Simulation summary

Lu$_{2}$Co$_{15}$Zn$_{2}$ (space group R$\bar{3}$m) | r²SCAN | largest atomic moment: 1.87 μB | magnetisation: 1.19 T | size of the spin polarisation at Fermi level: 59 % | lead of parallel spins over the best other order: 134 meV per magnetic atom
Ta$_{2}$CH$_{2}$ (space group P$\bar{3}$m1) | r²SCAN | magnetic moment: 0.00 μB/atom